First-principles data

Ni2Si [Pnma], Ca migration by the vacancy mechanism, on Ni's site, paired with a vacancy of Ni, axes b < a < c / r2SCAN meta-GGA (remark: this method missed its lab check; an upper bound) / activation energy of diffusion at a fixed vacancy concentration: 1.22 eV
t-ZrO2 (101) slab in vacuum (P42/nmc, 6 cation layers), indexed using lattice constants 3.6 × 3.6 × 5.2 Å, uncoated, 1 V_O and 1 Zr-site Ca per lateral cell of 45 Å², dopants confined to the outermost cation plane / r2SCAN on r2SCAN+rVV10 geometries (remark: the same calculation in r2SCAN+rVV10 missed its lab check; the doped film is only metastable with the dopants in the middle; includes a rearrangement of a face with the dopants in the middle) / segregation energy from the film's middle (negative if favorable): -1.465 eV per Ca
transition-state structure for N diffusing into NiSi(010) (Ni/Si termination), axes b < a < c, the most weakly bound atom of an adsorbed layer of 10.4 N atoms/nm² (6 per cell), with the others left on the surface, between its most stable site on the surface and that up to 2.15 Å deep / rev-vdW-DF2 (remark: the saddle leads to a state with a displaced host atom) / height of N above the clean surface's top atoms: -0.96 Å / distance from N to the nearest Si: 1.73 Å / distance from N to the nearest Ni: 1.87 Å / distance from N to the nearest other N of the layer: 2.53 Å / Bader charge of N: -1.91 e
amorphous In-Ga-Zn-O (In:Ga:Zn = 1:3:6), Ga atom (bonded to 4 O; 2.87 Å from the defect) at an O vacancy holding one H (charge +1; as H on metal; the missing O was bonded to 1 Ga and 3 Zn; nearest metals Zn at 1.7 Å, Zn at 2.1 Å, Ga at 2.7 Å, Zn at 2.7 Å and Ga at 3.5 Å) / r2SCAN meta-GGA (remark: such values missed their lab check; a learned potential made the glass) / quadrupole coupling C_Q of ⁷¹Ga: 12.9 MHz / field-gradient asymmetry η: 0.35
a-In-Ga-O (cation ratio In:Ga = 1:2), In atom (bonded to 6 O at 2.05 to 2.26 Å), defect-free quenched configuration #3 / r2SCAN with semicore states (remark: such values missed their lab check, which had only other elements; a learned potential made the glass) / quadrupole coupling C_Q of ¹¹⁵In: -204 MHz
cluster of 5 Mn atoms on α-cristobalite SiO2(101) terminated by 2.4 OSi(CH3)3 and 2.4 OH groups per square nanometer, lowest in energy among the heaped or upright isomers / r2SCAN+rVV10 (remark: may include a change of the surface itself; an atom lies within the surface) / shortest Mn-Mn distance within the cluster: 2.50 Å / shortest distance to a surface O atom: 2.15 Å / net Bader charge on the cluster: 0.29 e / net Hirshfeld spin moment on the cluster: 13.0 μB / adhesion energy against the free cluster frozen in this shape (positive if bound): 1.13 eV
the second transition state in the aqueous cleavage of the Mo-O bond of MoO2(OH)-OMoO2OH (a cluster model of MoO3) by F⁻, 4 further explicit waters, etchant at 1 mol/L, a path on which the metal first binds the new group; at this point: Mo-O breaks and H transfer / ωB97M-V/SMD//B3LYP-D4 / Mo-O Wiberg bond order (bond to the leaving group): 0.09 / intrinsic atomic orbital charge on the central Mo: 1.90 e / intrinsic atomic orbital charge on the leaving O: -0.79 e
a-In-Zn-O (cation ratio In:Zn = 1:5), O atom (bonded to 4 Zn; 3.79 Å from the defect) at an O vacancy holding two H (charge 0; as two H on metals; the missing O was bonded to 2 In and 2 Zn; nearest metals Zn at 2.1 Å, Zn at 2.1 Å, In at 2.2 Å, In at 2.8 Å and Zn at 3.2 Å) / r2SCAN meta-GGA (remark: such values missed their lab check; a learned potential made the glass) / quadrupole coupling C_Q of ¹⁷O: -1.76 MHz / field-gradient asymmetry η: 0.59
zinc-blende SiGe [F-43m], Pt on Si's site, an ordered alloy, charge +1, spin 1/2, about C3v symmetry, nucleus: Ge with 3 Si at 2.39 to 2.40 Å and 1 Pt at 2.42 Å, 2.42 Å from the atom with the most spin / PBEsol on HSE06 geometries (remark: sensitive to the k-mesh; the isotropic part lacks core polarization) / isotropic ⁷³Ge hyperfine coupling a: -23.0 MHz / axial ⁷³Ge hyperfine coupling b (A∥ = a + 2b): -8.69 MHz
hydroxylated monoclinic HfO2(-111) slab carrying 2.3 bridging and 2.3 terminal OH groups per square nanometer, band of the Hf-O stretch of OH bonded to Hf (one mode per cell) at the reacting site after the step (O)2HfCl2* + H2O → (O)2HfCl(OH)* + HCl (earlier: HfCl4 binds at O-H and loses Cl as HCl, then the grafted group loses Cl as HCl to another O-H), 1.3 nm² supercell / r2SCAN+rVV10 (remark: such values missed their lab check in r2SCAN+rVV10; the product may have lower forms) / harmonic wavenumber: 547 cm-1
fluorinated m-HfO2(-111) with 18.3 F/nm², reaction Hf(NMe2)4* → Hf vacancy + Hf(NMe2)4(g) at a top Hf atom (originally bonded to 6 F; already out on the surface, 6.3 Å from its lattice site), 1.31 nm² supercell with the surface rebuilt / RPBE//r2SCAN+rVV10 (remark: not checked against measurements; includes a rearrangement of the surface; the surface has many rebuilt forms, and lower ones may exist; the surface is metastable, as it has a lower form) / desorption energy of the etch product: -0.98 eV
Ru(0001) surface with a monolayer of hydrogen adsorbed at fcc hollow sites, intact adsorbed HfCp(NMe2)3, adsorption density 0.99 nm⁻² / r2SCAN on r2SCAN+rVV10 geometries (remark: at best metastable, as a reacted form is lower) / work function with the adsorbate: 4.33 eV
a-In-Zn-O (cation ratio In:Zn = 2:1), In atom (bonded to 6 O at 2.12 to 2.30 Å) (the higher in coupling of 2 such), defect-free quenched configuration #8 / LAK on r2SCAN geometries (remark: such values missed their lab check, which had only other elements; a learned potential made the glass) / quadrupole coupling C_Q of ¹¹⁵In: 188 MHz
hydroxylated wurtzite ZnO(0001) (5.6 bridging OH/nm²), N atom (bonded to H and 2 C, and to Zn of the surface; donating an H bond to O) of intact adsorbed HNMe2, adsorption density 0.92 nm⁻² / PBEsol ΔSCF on r2SCAN+rVV10 geometries (remark: not checked against measurements; the slab has an unscreened polarization field; a bond of the surface opens) / core-level N 1s binding-energy shift (relative to N bonded to H and 2 C in gaseous HNMe2): -1.59 eV
tetragonal GeO2, interstitial Cu (Cu_i) diffusion, path: the lowest for long-range travel along one line, charge +1 / r2SCAN meta-GGA (remark: not checked against measurements) / migration barrier: 0.10 eV
hexagonal GaN, S–F defect pair (SN–FN), total magnetization (μB): 0 for q = +3, 1 for q = +2, metastable minimum for q = +3 / HISS (remark: one charge is never the lowest (negative U); the pair isn't bound at some charges; such values missed their lab check) / relaxation energy (charge +3, from the geometry of charge +2): 1.62 eV